First-principles data

crystal & space group & system & functional & remark & result & experimental value \\
\hline
monoclinic Ca$_2$N$_2$S & C2/c, #15 & at 8 gigapascals & MS-PBEl & - & density of states within about 0.2 eV of the Fermi energy 0.544 states/eV per atom & - \\
trigonal Hf$_3$SnSe$_3$Te$_5$ & P3m1, #156 & at 3 gigapascals & rMS-RPBEl & - & density of states within about 0.4 eV of the Fermi energy 0.247 states/eV per atom & - \\
cubic Ir$_{21}$B$_6$Sn$_2$ & Fm-3m, #225 & at 20 gigapascals & revTPSS & - & density of states within about 0.4 eV of the Fermi energy 0.611 states/eV per atom & - \\
Sc4Si2N & I4/mmm & on the lattice of Sc4Ge2N & r2SCAN & - & average distance from each atom to its closest neighbor 2.377 Å; mean bond length between the Si site and its 9 nearest neighbours 2.948 Å & - \\
rhombohedral Ni$_3$CuAl$_3$ & R3m, #160 & - & r2SCAN & - & density of states within about 0.2 eV of the Fermi energy 0.858 states/eV per atom & - \\
cubic yttrium bismuthide (YBi) & Pm-3m, #221 & - & PET-OMat-S (machine-learned potential) & - & atomic volume 29.5 Å³ per atom & - \\
monoclinic Mg$_3$Sn$_3$Se$_2$Te$_4$ & C2/m, #12 & +3% uniaxial strain parallel to [001] & HSE06 & - & computed smallest direct gap 0.859 eV & - \\
B8 barium monoxide & - & - & GW (G0W0 from PBEsol) & - & absorption edge at α = 10 μm⁻¹ 4.881 eV; optical reflectance for 589 nm light 11.78 %; RI at 589 nm 2.045; optical extinction coefficient at a wavelength of 589 nm 0.000; RI at 193 nm 2.286; optical extinction coefficient at a wavelength of 193 nm 0.775 & BaO (Fm-3m): refractive index = 1.98 (at 589 nm, made by fusion) \\
rhombohedral In$_4$Al$_3$N$_4$Sb$_3$ & R3m, #160 & - & r2SCAN & - & atomic volume 20.3 Å³ per atom & - \\
tetragonal V$_7$Ni & I4/mmm, #139 & - & BEEF-vdW & - & optical reflectance for 589 nm light 58.62 %; RI at 589 nm 2.746; optical extinction coefficient at a wavelength of 589 nm 3.537; RI at 193 nm 1.060; optical extinction coefficient at a wavelength of 193 nm 1.992 & - \\
orthorhombic InAl$_4$NAs$_4$ & Imm2, #44 & - & SevenNet-0 (machine-learned potential) & without LO-TO splitting & highest optical phonon frequency at Γ 553 1/cm & - \\
hexagonal CaRh$_3$Si$_2$ & P6/mmm, #191 & - & MS1 & - & density of states within about 0.2 eV of the Fermi energy 0.293 states/eV per atom & - \\
cubic zirconium dodecaboride (ZrB$_{12}$) & Fm-3m, #225 & (001)-plane biaxial strain: +1% & r2SCAN & - & crystal density 3.579 g/cm³; average distance from each atom to its closest neighbor 1.770 Å; distance from zirconium to the closest atom in its first coordination shell 2.739 Å; longest Zr–neighbour distance in the first coordination sphere 2.772 Å; (001) out-of-plane strain -0.487 % & unstrained ZrB12 (Fm-3m): density = 3.6 g/cm³ \\
hexagonal Nb$_2$CrB$_6$ & P6/mmm, #191 & in the unit cell of V$_2$CrB$_6$ & r2SCAN+SOC & - & net magnetic moment μ 0.18 μ_B/atom & - \\
hexagonal NaBaAs & P-62m, #189 & - & SevenNet-0 (machine-learned potential) & - & Hill-averaged shear modulus G$_H$ 11.41 GPa; Young's modulus (Voigt–Reuss–Hill average) 29.81 GPa; single-crystal elastic constant C11 37.50 GPa; single-crystal elastic constant C12 20.59 GPa; single-crystal elastic constant C13 17.66 GPa; single-crystal elastic constant C33 44.03 GPa & - \\
orthorhombic KNp$_2$Te$_6$ & Immm, #71 & (001)-plane biaxial strain: +1% & PBEsol & doubtful: the k-mesh, or the interpolation on it, may be too coarse & maximum site-projected spin moment 3.420 Bohr magnetons & - \\